Simulation summary

Formula & Symmetry & Case & Functional & Remark & Result \\
\hline
orthorhombic ordered LaP$_{0.8}$As$_{0.2}$ & #71 & - & HISS+SOC & - & calculated min. direct gap 0.617 eV \\
monoclinic Hg$_{2}$Mg$_{3}$STe$_{3}$Se & #6 & - & HSE06 & - & calculated energy band gap 0.25 eV \\
LaLuNi2Sn & Cmmm & - & r2SCAN & - & formation energy from the elements -0.53 eV/atom \\
orthorhombic Ta$_{3}$TiRu$_{2}$Rh$_{2}$Co$_{4}$Al$_{4}$ & #42 & - & SCAN+rVV10 & doubtful: it includes the strain energy of another functional's geometry & energy of mixing ΔE$_{mix}$ (reference states: Ti$_{2}$RuRhCo$_{2}$Al$_{2}$ and Ta$_{2}$RuRhCo$_{2}$Al$_{2}$, both in space group P$\bar{4}$m2) -0.932 meV/atom \\
Hf3Zr2C3N2 & P1 & neutral Hf vacancy (site 3 of 3), 30-atom cell & HSE12s & - & density of states N(E) averaged over approximately E$_{F}$ ± 0.4 eV 0.105 states/eV per atom \\
rhombohedral MgZr$_{3}$Rh$_{4}$ & #166 & neutral missing Mg atom, 32-atom cell, from the pure elements & PET-OMAD-S (machine-learned potential) & - & E$_{form}$ 2.10 eV \\
orthorhombic BaP$_{2}$O$_{4}$H$_{4}$ & #68 & N dopant on an O site, 1 in 16 & rVV10 & - & substitution energy E$_{sub}$ 5.27 eV \\
tetragonal Co$_{3}$Pd & #123 & neutral missing Pd atom, 32-atom cell & r2SCAN & - & average outward displacement of the defect's nearest neighbors -0.066 angstrom; max. displacement of host atoms 0.147 angstrom \\